hexagonal InZr3C2 (P6_3/mmc) | r2SCAN | bulk modulus K: 147 GPa
rhombohedral LaAlO3 (10-14) on cubic ScPtSb (110) | r²SCAN+rVV10 | work of separation (WoS): 1.51 J m-2 | minimum distance across the interface d_min: 1.98 Å | interface dipole (ID): -0.890 eV